Crystal & Space group & Method & Bulk modulus [GPa] \\
\hline
orthorhombic O4 Pt1 Sr2 & Pbam, no. 55 & DFT (r2SCAN) & 112 \\
hexagonal Al1 Zn1 & P$\bar{6}$m2, no. 187 & DFT (r2SCAN) & 86 \\
A15 Ta$_3$Sn & - & DFT (PBEsol) & 193 \\
hexagonal Al3 Ba1 La4 Si7 & P$\bar{6}$m2, no. 187 & DFT (r2SCAN) & 73 \\
monoclinic Ca1 Li2 Mg10 N12 Sr3 Y2 & C2/m, no. 12 & DFT (r2SCAN) & 111 \\
tetragonal Cs1 Ga1 Sb2 & P4$_2$/mnm, no. 136 & r2SCAN+rVV10 & 26 \\
rhombohedral Ca6 Mg21 Si2 & R3m, no. 160 & DFT (r2SCAN) & 36 \\
cubic N1 Zn2 Zr4 & Fd$\bar{3}$m, no. 227 & DFT (r2SCAN) & 136 \\